First-principles data

ωB97M-V/SMD//B3LYP-D4 run on wet-chemical Ge-Si bond oxidation in SiGe (GeH(OH)2-SiH3 cluster) by aqueous H2O2 containing HCl, 3 extra explicit H2O, preassociated etchant at 1 mol/L, multistep oxidation (remark: this method missed its lab check) finished: Gibbs energy of the reactant complex relative to the separated reactants (25 °C) = 10.3 kJ/mol, Gibbs energy of the first intermediate relative to the separated reactants (with the bond whole, 25 °C) = 46.8 kJ/mol, Gibbs energy of the second intermediate relative to the separated reactants (with the bond broken and nothing in its place, 25 °C) = 29.5 kJ/mol, Gibbs energy of the third transition state relative to the separated reactants (3 H transfers, 25 °C) = 42.2 kJ/mol, Gibbs energy of the third intermediate relative to the separated reactants (with the bond broken and nothing in its place, 25 °C) = -9.0 kJ/mol, Gibbs energy of the fourth transition state relative to the separated reactants (Ge-O forms, O-O breaks and 2 H transfers, 25 °C) = 49.9 kJ/mol
ωB97M-V/SMD//B3LYP-D4 run on rupture of the Si–N bond of SiH(OH)2-NHSiH3 (a molecular model of silicon nitride) by the OH⁻ anion together with the N(CH3)4⁺ cation in water, associative route in 1 M pre-associated etchant with 3 extra explicit solvent waters (remark: this method missed its lab check) finished: Gibbs energy of the reactant complex relative to the separated reactants (25 °C) = -20.0 kJ/mol, Gibbs energy of the first transition state relative to the separated reactants (Si-O forms, 25 °C) = 33.6 kJ/mol, Gibbs energy of the intermediate relative to the separated reactants (adduct, 25 °C) = -1.9 kJ/mol, Gibbs energy of the second transition state relative to the separated reactants (Si-N breaks and 2 H transfers, 25 °C) = 41.2 kJ/mol, Gibbs energy of the product complex relative to the separated reactants (25 °C) = -41.0 kJ/mol
LC-ωPBE-D3(BJ)/SMD//B3LYP-D4 run on aqueous-phase Si–N bond cleavage by H2O, assisted by H3PO4, at the SiF2-NH linkage of the ring SiF2NH(SiH2NH)2 (cluster model of silicon nitride), associative pathway, 3 additional explicit waters, etchant concentration 1 mol/L (remark: this method missed its lab check) finished: Gibbs energy of the reactant complex relative to the separated reactants (25 °C) = 28.1 kJ/mol, Gibbs energy of the first intermediate relative to the separated reactants (adduct, 25 °C) = 21.2 kJ/mol, Gibbs energy of the second transition state relative to the separated reactants (H transfer, 25 °C) = 22.1 kJ/mol, Gibbs energy of the second intermediate relative to the separated reactants (adduct, 25 °C) = -0.1 kJ/mol, Gibbs energy of the third transition state relative to the separated reactants (Si-O forms, 25 °C) = 36.5 kJ/mol, Gibbs energy of the third intermediate relative to the separated reactants (adduct, 25 °C) = -0.2 kJ/mol
PBE0-D3(BJ)/SMD//B3LYP-D4 run on Si–N bond cleavage by HF together with H3O⁺ in the silicon nitride cluster model Si(OH)2F-NHSiH3 in aqueous solution, associative route in 1 M pre-associated etchant with 3 extra explicit solvent waters (remark: this method missed its lab check) finished: Gibbs energy of the reactant complex relative to the separated reactants (25 °C) = 22.8 kJ/mol
LC-ωPBE-D3(BJ)/SMD//B3LYP-D4 run on NH3-promoted hydrolytic Si-H bond rupture in the Si(GeH3)3-H cluster of SiGe in water, associative pathway, 3 additional explicit waters, etchant concentration 1 mol/L (remark: this method missed its lab check) finished: Gibbs energy of the reactant complex relative to the separated reactants (25 °C) = 27.6 kJ/mol, Gibbs energy of the first transition state relative to the separated reactants (Si-O forms and H transfer, 25 °C) = 85.6 kJ/mol, Gibbs energy of the intermediate relative to the separated reactants (adduct, 25 °C) = 73.0 kJ/mol, Gibbs energy of the second transition state relative to the separated reactants (Si-H breaks and H transfer, 25 °C) = 105.9 kJ/mol, Gibbs energy of the product complex relative to the separated reactants (25 °C) = -25.6 kJ/mol
r²SCAN-D4/SMD//B3LYP-D4 run on the aqueous cleavage of the Si-N bond of Si(NHSiH3)(NH2)2-NHSiH3 (a cluster model of silicon nitride) by HF with H3PO4, 3 further explicit waters, etchant at 1 mol/L, its parts already together, associative path (remark: this method missed its lab check) finished: Gibbs energy of the reactant complex relative to the separated reactants (25 °C) = -14.2 kJ/mol, Gibbs energy of the first transition state relative to the separated reactants (Si-F forms, 25 °C) = 0.4 kJ/mol, Gibbs energy of the first intermediate relative to the separated reactants (adduct, 25 °C) = -81.2 kJ/mol, Gibbs energy of the second transition state relative to the separated reactants (Si-O forms, 25 °C) = -42.3 kJ/mol, Gibbs energy of the second intermediate relative to the separated reactants (adduct, 25 °C) = -64.0 kJ/mol, Gibbs energy of the third transition state relative to the separated reactants (2 H transfers, 25 °C) = -61.1 kJ/mol
PBE0-D3(BJ)/SMD//B3LYP-D4 run on NH3-mediated hydrolytic B-O cleavage of B(OH)F-OSi(OH)3 (a cluster representing borosilicate glass) in water, associative pathway, 3 additional explicit waters, etchant concentration 1 mol/L (remark: this method missed its lab check) finished: Gibbs energy of the reactant complex relative to the separated reactants (25 °C) = 9.2 kJ/mol, Gibbs energy of the first transition state relative to the separated reactants (B-O forms, 25 °C) = 19.6 kJ/mol, Gibbs energy of the first intermediate relative to the separated reactants (adduct, 25 °C) = -2.0 kJ/mol, Gibbs energy of the second intermediate relative to the separated reactants (adduct, 25 °C) = -34.9 kJ/mol, Gibbs energy of the third transition state relative to the separated reactants (B-O breaks, 25 °C) = 21.4 kJ/mol, Gibbs energy of the product complex relative to the separated reactants (25 °C) = -10.4 kJ/mol
PBE0-D3(BJ)/SMD//B3LYP-D4 run on the aqueous cleavage of the Si-O bond of Si(OSiH3)F2-OSiH3 (a cluster model of SiO2) by acid hydrolysis with H3O⁺, 4 further explicit waters, etchant at 1 mol/L, associative path (remark: this method missed its lab check; probably too high, as the hydronium must stay beside the bond) finished: Gibbs energy of the reactant complex relative to the separated reactants (25 °C) = 32.2 kJ/mol, Gibbs energy of the first transition state relative to the separated reactants (Si-O forms, 25 °C) = 65.5 kJ/mol, Gibbs energy of the first intermediate relative to the separated reactants (adduct, 25 °C) = 54.7 kJ/mol, Gibbs energy of the second transition state relative to the separated reactants (2 H transfers, 25 °C) = 63.1 kJ/mol, Gibbs energy of the second intermediate relative to the separated reactants (adduct, 25 °C) = 57.2 kJ/mol, Gibbs energy of the third transition state relative to the separated reactants (Si-O breaks, 25 °C) = 65.5 kJ/mol
r²SCAN-D4/SMD//B3LYP-D4 run on reaction of H3PO4 with Si(OSiH3)2(OCH3)–OSiH3 (model compound for SiO2) that cleaves the Si–O linkage in aqueous solution, associative pathway, 3 additional explicit waters, etchant concentration 1 mol/L (remark: this method missed its lab check) finished: Gibbs energy of the reactant complex relative to the separated reactants (25 °C) = 20.7 kJ/mol, Gibbs energy of the first transition state relative to the separated reactants (Si-O forms, 25 °C) = 53.6 kJ/mol, Gibbs energy of the first intermediate relative to the separated reactants (adduct, 25 °C) = 45.7 kJ/mol, Gibbs energy of the second transition state relative to the separated reactants (H transfer, 25 °C) = 66.5 kJ/mol, Gibbs energy of the second intermediate relative to the separated reactants (adduct, 25 °C) = 68.8 kJ/mol, Gibbs energy of the third intermediate relative to the separated reactants (adduct, 25 °C) = 72.6 kJ/mol
r²SCAN-D4/SMD//B3LYP-D4 run on aqueous cleavage of the Si-N bond of the silicon oxynitride cluster model Si(OSiH3)3-NHSiH3 by HF with HCl, associative route in 1 M pre-associated etchant with 3 extra explicit solvent waters (remark: this method missed its lab check) finished: Gibbs energy of the reactant complex relative to the separated reactants (25 °C) = 17.7 kJ/mol, Gibbs energy of the first transition state relative to the separated reactants (Si-F forms and 2 H transfers, 25 °C) = 39.4 kJ/mol, Gibbs energy of the intermediate relative to the separated reactants (adduct, 25 °C) = -1.9 kJ/mol, Gibbs energy of the second transition state relative to the separated reactants (Si-N breaks, 25 °C) = 14.5 kJ/mol, Gibbs energy of the product complex relative to the separated reactants (25 °C) = -48.7 kJ/mol
r²SCAN-D4/SMD//B3LYP-D4 run on Si–Si bond cleavage in the silicon cluster model Si(SiH3)2F-SiH3 by HF and H3O⁺ in aqueous solution, associative route in 1 M pre-associated etchant with 3 extra explicit solvent waters (remark: this method missed its lab check) finished: Gibbs energy of the reactant complex relative to the separated reactants (25 °C) = 34.0 kJ/mol, Gibbs energy of the intermediate relative to the separated reactants (adduct, 25 °C) = 61.4 kJ/mol, Gibbs energy of the second transition state relative to the separated reactants (Si-Si breaks and 3 H transfers, 25 °C) = 132.2 kJ/mol, Gibbs energy of the product complex relative to the separated reactants (25 °C) = -60.4 kJ/mol
ωB97M-V/C-PCM//B3LYP-D4 run on aqueous Si(OSiH3)F2-OSiH3 + HF2⁻ reaction (Si–O cleavage, SiO2 cluster model), etchant 1 mol dm⁻³, 1 additional explicit solvent water, associative mechanism (remark: this method missed its lab check; with so few waters the separated reactants lie too high, so the etchant seems too reactive) finished: Gibbs energy of the reactant complex relative to the separated reactants (25 °C) = 21.4 kJ/mol, Gibbs energy of the first transition state relative to the separated reactants (Si-F forms, 25 °C) = 21.6 kJ/mol, Gibbs energy of the first intermediate relative to the separated reactants (adduct, 25 °C) = -0.2 kJ/mol, Gibbs energy of the second transition state relative to the separated reactants (Si-O forms, 25 °C) = 24.0 kJ/mol, Gibbs energy of the second intermediate relative to the separated reactants (adduct, 25 °C) = 23.2 kJ/mol, Gibbs energy of the third transition state relative to the separated reactants (Si-O breaks and 2 H transfers, 25 °C) = 38.1 kJ/mol
PBE0-D3(BJ)/SMD//B3LYP-D4 run on aqueous-phase Si–Br bond breaking by F⁻ attack on a Si(SiH3)3–Br cluster representing silicon after halogen etching, etchant 1 mol dm⁻³, 1 additional explicit solvent water, associative mechanism (remark: this method missed its lab check; with so few waters the separated reactants lie too high, so the etchant seems too reactive) finished: Gibbs energy of the reactant complex relative to the separated reactants (25 °C) = 28.8 kJ/mol, Gibbs energy of the intermediate relative to the separated reactants (adduct, 25 °C) = -65.5 kJ/mol, Gibbs energy of the product complex relative to the separated reactants (25 °C) = -71.0 kJ/mol
ωB97M-V/C-PCM//B3LYP-D4 run on aqueous Si–N cleavage of the Si(OH)2F-NHSiH3 cluster model of SiN_x with water as the reactant and H3PO4 as the promoter, associative pathway, 3 additional explicit waters, etchant concentration 1 mol/L (remark: this method missed its lab check) finished: Gibbs energy of the reactant complex relative to the separated reactants (25 °C) = 14.3 kJ/mol
LC-ωPBE-D3(BJ)/SMD//B3LYP-D4 run on the aqueous cleavage of the Si-H bond of SiH2(SiH3)-H (a cluster model of silicon) by F⁻ with NH4⁺, 3 further explicit waters, etchant at 1 mol/L, its parts already together, associative path (remark: this method missed its lab check) finished: Gibbs energy of the reactant complex relative to the separated reactants (25 °C) = 29.2 kJ/mol, Gibbs energy of the first transition state relative to the separated reactants (Si-F forms, 25 °C) = 67.0 kJ/mol, Gibbs energy of the intermediate relative to the separated reactants (adduct, 25 °C) = 65.6 kJ/mol, Gibbs energy of the second transition state relative to the separated reactants (Si-H breaks and H transfer, 25 °C) = 97.4 kJ/mol, Gibbs energy of the product complex relative to the separated reactants (25 °C) = -12.5 kJ/mol
PBE0-D3(BJ)/SMD//B3LYP-D4 run on aqueous Si–N cleavage of the SiF3-NHSi(OH)3 cluster model of SiN_x with water as the reactant and H3PO4 as the promoter, associative pathway, 3 additional explicit waters, etchant concentration 1 mol/L (remark: this method missed its lab check) finished: Gibbs energy of the reactant complex relative to the separated reactants (25 °C) = 10.5 kJ/mol, Gibbs energy of the first transition state relative to the separated reactants (Si-O forms, 25 °C) = 26.4 kJ/mol, Gibbs energy of the first intermediate relative to the separated reactants (adduct, 25 °C) = 5.4 kJ/mol, Gibbs energy of the second transition state relative to the separated reactants (H transfer, 25 °C) = 19.7 kJ/mol, Gibbs energy of the second intermediate relative to the separated reactants (adduct, 25 °C) = -16.7 kJ/mol, Gibbs energy of the third transition state relative to the separated reactants (Si-O forms, 25 °C) = 3.7 kJ/mol
PBE0-D3(BJ)/SMD//B3LYP-D4 run on wet-etch reaction in which liquid water breaks the Si-Si bond of silicon modeled as a Si(SiH3)(OH)2-SiH3 cluster, cluster-continuum, 1 added explicit waters, pure H2O, addition–elimination via an adduct (remark: this method missed its lab check) finished: Gibbs energy of the reactant complex relative to the separated reactants (25 °C) = 9.0 kJ/mol, Gibbs energy of the first transition state relative to the separated reactants (Si-O forms and 2 H transfers, 25 °C) = 107.8 kJ/mol, Gibbs energy of the intermediate relative to the separated reactants (adduct, 25 °C) = 100.5 kJ/mol, Gibbs energy of the second transition state relative to the separated reactants (Si-Si breaks and H transfer, 25 °C) = 110.9 kJ/mol, Gibbs energy of the product complex relative to the separated reactants (25 °C) = -79.1 kJ/mol
r²SCAN-D4/SMD//B3LYP-D4 run on splitting of SiF3-OSiH3 (SiO2 model cluster) at the Si–O bond by H2O2 (its O–O bond remaining unbroken) under aqueous conditions, associative pathway, 3 additional explicit waters, etchant concentration 1 mol/L (remark: this method missed its lab check) finished: Gibbs energy of the reactant complex relative to the separated reactants (25 °C) = 26.5 kJ/mol, Gibbs energy of the first transition state relative to the separated reactants (Si-O forms, 25 °C) = 33.5 kJ/mol, Gibbs energy of the first intermediate relative to the separated reactants (adduct, 25 °C) = 11.4 kJ/mol, Gibbs energy of the second transition state relative to the separated reactants (H transfer, 25 °C) = 22.3 kJ/mol, Gibbs energy of the second intermediate relative to the separated reactants (adduct, 25 °C) = 9.6 kJ/mol, Gibbs energy of the third transition state relative to the separated reactants (Si-O forms and H transfer, 25 °C) = 46.3 kJ/mol
ωB97M-V/C-PCM//B3LYP-D4 run on aqueous cleavage of the Si-O bond of Si(OH)3-OAs(OH)2 (a cluster model of arsenic-doped oxide) by F⁻ with NH4⁺, associative route in 1 M pre-associated etchant with 3 extra explicit solvent waters (remark: this method missed its lab check) finished: Gibbs energy of the reactant complex relative to the separated reactants (25 °C) = -3.0 kJ/mol, Gibbs energy of the first transition state relative to the separated reactants (Si-F forms, 25 °C) = 26.0 kJ/mol, Gibbs energy of the intermediate relative to the separated reactants (adduct, 25 °C) = 12.8 kJ/mol, Gibbs energy of the second transition state relative to the separated reactants (Si-O breaks, 25 °C) = 37.2 kJ/mol, Gibbs energy of the product complex relative to the separated reactants (25 °C) = 12.7 kJ/mol
r²SCAN-D4/SMD//B3LYP-D4 run on reaction of HF with Ga(OH)2(H2O)–AsH2 (model compound for GaAs) that cleaves the Ga–As linkage in aqueous solution, microsolvated by 4 extra waters, 1 mol/L etchant, metal binds the entering ligand first (remark: this method missed its lab check; includes the metal's uptake of water; the metal may hold too few waters) finished: Gibbs energy of the reactant complex relative to the separated reactants (25 °C) = -18.2 kJ/mol, Gibbs energy of the first transition state relative to the separated reactants (Ga-F forms, 25 °C) = 12.8 kJ/mol, Gibbs energy of the first intermediate relative to the separated reactants (with the bond whole and a new group other than water on the metal, 25 °C) = -38.8 kJ/mol, Gibbs energy of the second transition state relative to the separated reactants (H transfer, 25 °C) = 30.9 kJ/mol, Gibbs energy of the second intermediate relative to the separated reactants (with the bond whole and a new group other than water on the metal, 25 °C) = -6.7 kJ/mol, Gibbs energy of the product complex relative to the separated reactants (25 °C) = -19.6 kJ/mol
r²SCAN-D4/SMD//B3LYP-D4 run on In–P bond scission in In(OH)2(H2O)-PH2, a molecular model of InP, via acidic hydrolysis with H3O⁺ in water, microsolvated by 2 additional H2O, c(etchant) = 1 mol/L, bond hydrolysis (remark: this method missed its lab check; includes the metal's uptake of water; the metal may hold too few waters) finished: Gibbs energy of the reactant complex relative to the separated reactants (25 °C) = -50.3 kJ/mol, Gibbs energy of the first transition state relative to the separated reactants (3 H transfers, 25 °C) = 24.9 kJ/mol, Gibbs energy of the intermediate relative to the separated reactants (with the bond whole and no new group other than water on the metal, 25 °C) = -20.1 kJ/mol, Gibbs energy of the second transition state relative to the separated reactants (In-P breaks, 25 °C) = 0.3 kJ/mol, Gibbs energy of the product complex relative to the separated reactants (25 °C) = -19.0 kJ/mol
r²SCAN-D4/SMD//B3LYP-D4 run on attack of aqueous OH⁻ that breaks the Si–Si bond of the Si cluster model SiH3-SiH3, no added explicit waters, c(etchant) = 1 mol dm⁻³, via an associative pathway (remark: this method missed its lab check; with so few waters the separated reactants lie too high, so the etchant seems too reactive) finished: Gibbs energy of the reactant complex relative to the separated reactants (25 °C) = 13.2 kJ/mol, Gibbs energy of the first intermediate relative to the separated reactants (adduct, 25 °C) = -21.8 kJ/mol, Gibbs energy of the second intermediate relative to the separated reactants (with the bond broken and a new group on the center, 25 °C) = -36.9 kJ/mol, Gibbs energy of the third transition state relative to the separated reactants (H transfer, 25 °C) = -38.4 kJ/mol, Gibbs energy of the product complex relative to the separated reactants (25 °C) = -98.8 kJ/mol
PBE0-D3(BJ)/SMD//B3LYP-D4 run on solution-phase oxidation of the Ge-Ge linkage of GeH(GeH3)(OH)-GeH3 (a molecular cluster representing germanium) by H2O2 together with HCl in water, 3 extra explicit H2O, preassociated etchant at 1 mol/L, multistep oxidation (remark: this method missed its lab check) finished: Gibbs energy of the reactant complex relative to the separated reactants (25 °C) = 1.1 kJ/mol, Gibbs energy of the first intermediate relative to the separated reactants (adduct, 25 °C) = 14.1 kJ/mol, Gibbs energy of the second intermediate relative to the separated reactants (adduct, 25 °C) = 32.5 kJ/mol, Gibbs energy of the third transition state relative to the separated reactants (2 Ge-O bonds form, Ge-Ge breaks, O-O breaks and H transfer, 25 °C) = 114.0 kJ/mol, Gibbs energy of the product complex relative to the separated reactants (25 °C) = -356.9 kJ/mol
ωB97M-V/SMD//B3LYP-D4 run on the aqueous cleavage of the Ge-O bond of Ge(OH)3-OSiH3 (a cluster model of SiGe's oxide) by OH⁻, 2 further explicit waters, etchant at 1 mol/L, associative path (remark: this method missed its lab check) finished: Gibbs energy of the reactant complex relative to the separated reactants (25 °C) = -20.8 kJ/mol, Gibbs energy of the first transition state relative to the separated reactants (Ge-O forms and H transfer, 25 °C) = 12.5 kJ/mol, Gibbs energy of the intermediate relative to the separated reactants (adduct, 25 °C) = -39.0 kJ/mol, Gibbs energy of the second transition state relative to the separated reactants (Ge-O breaks, 25 °C) = -12.3 kJ/mol, Gibbs energy of the product complex relative to the separated reactants (25 °C) = -28.0 kJ/mol